Simulation summary

| Crystal | Space group | System | Functional | Remark | Result | measured |
|---|---|---|---|---|---|---|
| monoclinic HfZrTa₄Mo₂C₆ | Pm | - | HSE | - | density of states within about 0.4 eV of the Fermi level 0.169 states/eV per atom | - |
| rhombohedral Mo₆Ni₇ | R3̄m | +3% uniaxial strain along [1-100] | v2-sregTM | - | density of states within about 0.4 eV of the Fermi level 1.197 states/eV per atom | - |
| Y2NiPdAs2 | Pmc21 | +0.8% uniaxial strain along [010] | TASK | - | density of states within about 0.4 eV of the Fermi level 0.288 states/eV per atom | - |
| tetragonal TlCoF₃ | P4/mmm | - | optB86b-vdW | - | density of states within about 0.4 eV of the Fermi level 0.721 states/eV per atom; largest spin moment on one atom 2.650 μB | - |
| orthorhombic TiCr₂NbO₈ | C222 | at 3 GPa | v2-sregTM | - | density of states within about 0.4 eV of the Fermi level 0.200 states/eV per atom; spin polarisation near the Fermi level 99.86 %; largest spin moment on one atom 2.378 μB | - |
| orthorhombic La₄SbSe₂S | Fmmm | - | WC | - | density of states within about 0.4 eV of the Fermi level 0.583 states/eV per atom | - |
| TaNb5C3Te6 | Cm | on the lattice of TaNb5C3Se6 | HSE06+D3(BJ) | - | density of states within about 0.4 eV of the Fermi level 0.214 states/eV per atom | - |
| hexagonal Ta₂WMoSe₈ | P6̄m2 | - | rev-vdW-DF2 | - | density of states within about 0.4 eV of the Fermi level 0.381 states/eV per atom | - |
| tetragonal Ru₄CoPtAl₆ | P4/mmm | -0.5% biaxial strain in the (001) plane | AM05 | - | density of states within about 0.4 eV of the Fermi level 0.602 states/eV per atom | - |
| orthorhombic Fe₃PtPdNi₇ | Pmmm | - | GGA-PBEsol | - | density of states within about 0.4 eV of the Fermi level 0.959 states/eV per atom; spin polarisation near the Fermi level -60.76 %; largest spin moment on one atom 2.932 μB | - |
| tetragonal Ag₅SbO₄Se | P4/nmm | - | revTPSS | - | density of states within about 0.4 eV of the Fermi level 0.118 states/eV per atom | - |
| tetragonal Ti₄NO | I4₁md | - | vdW-DF2 | - | density of states within about 0.4 eV of the Fermi level 0.667 states/eV per atom | - |
| orthorhombic MnW₅ | Cmmm | spins ferromagnetic | r²SCAN | - | density of states within about 0.4 eV of the Fermi level 0.601 states/eV per atom; spin polarisation near the Fermi level 35.63 %; largest spin moment on one atom 2.688 μB | - |
| triclinic ZrSeTe | P1 | - | rev-vdW-DF2 | - | density of states within about 0.4 eV of the Fermi level 0.252 states/eV per atom; energy relative to the P21/m order -2.797 meV/atom | - |
| trigonal Sr₃Cu₂Zn₂As₄ | P3̄m1 | +1.2% biaxial strain in the (0001) plane | r²SCAN | - | density of states within about 0.4 eV of the Fermi level 0.032 states/eV per atom; energy relative to the unstrained cell 2.914 meV/atom; mean in-plane stress, positive in tension 1.731 GPa | - |
| orthorhombic MnCoSi | Pnma | - | GGA-PBEsol | - | density of states within about 0.4 eV of the Fermi level 0.726 states/eV per atom; spin polarisation near the Fermi level -19.22 %; largest spin moment on one atom 2.667 μB | ordered moment = 3 μB (TiNiSi type, for Mn, approximate) |
| cubic CuIn₄ScO₈ | F4̄3m | on the lattice of CuIn4AlO8 | BEEF-vdW | doubtful: the average over energy may be far from the value at the Fermi level itself, and can even change the other way | density of states within about 0.4 eV of the Fermi level 0.494 states/eV per atom | - |
| MnTiVSe4 | Cm | spins up-up-down-down | mBEEF | - | density of states within about 0.4 eV of the Fermi level 0.517 states/eV per atom; largest spin moment on one atom 4.044 μB; energy relative to the parallel start 18.69 meV per Mn atom | - |
| Cu3AsSe4 | Pc | - | TM | - | density of states within about 0.4 eV of the Fermi level 0.615 states/eV per atom | - |
| orthorhombic molybdenum digermanide | Pnma | - | optB88-vdW | - | density of states within about 0.4 eV of the Fermi level 0.154 states/eV per atom | - |
| triclinic Al₄NP₂Sb | P1 | - | GGA-PBEsol | - | density of states within about 0.4 eV of the Fermi level 0.152 states/eV per atom; energy relative to the Pm order with 46% unlike pairs -3.390 meV/atom | - |
| hexagonal HfCo₆Ge₆ | P6/mmm | -0.8% biaxial strain in the (10-10) plane | GGA-PBEsol | - | density of states within about 0.4 eV of the Fermi level 0.681 states/eV per atom; energy relative to the unstrained cell 2.240 meV/atom; mean in-plane stress, positive in tension -3.570 GPa | - |
| orthorhombic HfTa₃SiC₂ | Cmcm | on the lattice of HfZr3SiC2 | r²SCAN | - | density of states within about 0.4 eV of the Fermi level 0.433 states/eV per atom | - |
| orthorhombic SiGe₁₀C₃ | Imm2 | - | GGA-PBEsol | doubtful | density of states within about 0.4 eV of the Fermi level 0.186 states/eV per atom | - |